We ran harmonic transition-state theory on RPBE//rev-vdW-DF2 on the reaction PH* → H* + P* on Si-terminated tetragonal MoSi2(112) (remark: the surface itself rearranges; the barrier may be too low, as DFT didn't follow the whole path) and found that its log10(kf/s⁻¹) at 200 °C is 11.5, its log10(kf/s⁻¹) at 300 °C is 11.7, its log10(kf/s⁻¹) at 400 °C is 11.9 and its common logarithm of the rate constant of the back reaction in s⁻¹ per site, at 300 °C and unit coverages is 4.8. We ran harmonic transition-state theory on RPBE//rev-vdW-DF2 on the reaction CH3CH(CH3)CH2C(CH3)CH3* → CH3CH(CH3)CHC(CH3)CH3* + H* on Ru(0001) and found that its log10(kf/s⁻¹) at 200 °C is 11.0, its log10(kf/s⁻¹) at 300 °C is 11.4, its log10(kf/s⁻¹) at 400 °C is 11.6 and its common logarithm of the rate constant of the back reaction in s⁻¹ per site, at 300 °C and unit coverages is 7.4. We ran harmonic transition-state theory on optB88-vdW//rev-vdW-DF2 on the elementary step SiBr3Cl* + * → SiBr2Cl* + Br* on tetragonal WSi2(112) with Si termination (remark: the same calculation in rev-vdW-DF2 missed its lab check on barriers) and found that its log10(kf/s⁻¹) at 200 °C is 9.0, its log10(kf/s⁻¹) at 300 °C is 9.6, its log10(kf/s⁻¹) at 400 °C is 10.0, its common logarithm of the rate constant of the back reaction in s⁻¹ per site, at 300 °C and unit coverages is -5.2 and its log10 of the reaction probability per gas-surface collision at 300 °C is -2.2. When the reaction CH3C(CH2)CH2* → tmm* + H* on Mo(111) (tmm: trimethylenemethane) is calculated with harmonic transition-state theory on optB88-vdW//rev-vdW-DF2 (remark: the same calculation in rev-vdW-DF2 missed its lab check on barriers), the log10(kf/s⁻¹) at 200 °C is 9.3, the log10(kf/s⁻¹) at 300 °C is 9.8, the log10(kf/s⁻¹) at 400 °C is 10.2 and the common logarithm of the rate constant of the back reaction in s⁻¹ per site, at 300 °C and unit coverages is 5.1. We ran harmonic transition-state theory on r²SCAN+rVV10//rev-vdW-DF2 on the reaction cyclo[CCH2CH2CHCHCHCH2CH]* → cyclo[CCCH2CH2CHCHCHCH2]* + H* on Al/Ir-terminated IrAl(110) (remark: the same calculation in rev-vdW-DF2 missed its lab check on barriers) and found that its log10(kf/s⁻¹) at 200 °C is 13.0, its log10(kf/s⁻¹) at 300 °C is 13.1, its log10(kf/s⁻¹) at 400 °C is 13.1 and its common logarithm of the rate constant of the back reaction in s⁻¹ per site, at 300 °C and unit coverages is 6.2. We ran harmonic transition-state theory on r²SCAN+rVV10//rev-vdW-DF2 on the reaction Zn(C2H5)(dmap)* → Zn(dmap)* + C2H5* on Ni(111) (dmap: 1-dimethylamino-2-propoxide) (remark: the same calculation in rev-vdW-DF2 missed its lab check on barriers) and found that its log10(kf/s⁻¹) at 200 °C is 10.4, its log10(kf/s⁻¹) at 300 °C is 10.7, its log10(kf/s⁻¹) at 400 °C is 10.9, its common logarithm of the rate constant of the back reaction in s⁻¹ per site, at 300 °C and unit coverages is 7.6 and its log10 of the reaction probability per gas-surface collision at 300 °C is 0.0. We ran harmonic transition-state theory on RPBE//rev-vdW-DF2 on AlI3* → AlI2* + I* on Cu(111) (remark: it probably has a faster way to split) and found that its log10(kf/s⁻¹) at 200 °C is 11.4, its log10(kf/s⁻¹) at 300 °C is 11.6, its log10(kf/s⁻¹) at 400 °C is 11.8, its common logarithm of the rate constant of the back reaction in s⁻¹ per site, at 300 °C and unit coverages is 11.3 and its log10 of the reaction probability per gas-surface collision at 300 °C is 0.0. We ran harmonic transition-state theory on r²SCAN+rVV10//rev-vdW-DF2 on CH3CH* → CH3C* + H* on Rh(111) (remark: the same calculation in rev-vdW-DF2 missed its lab check on barriers; the slab's lower magnetic state isn't used) and found that its log10(kf/s⁻¹) at 200 °C is 13.0, its log10(kf/s⁻¹) at 300 °C is 13.1, its log10(kf/s⁻¹) at 400 °C is 13.1 and its common logarithm of the rate constant of the back reaction in s⁻¹ per site, at 300 °C and unit coverages is 5.2.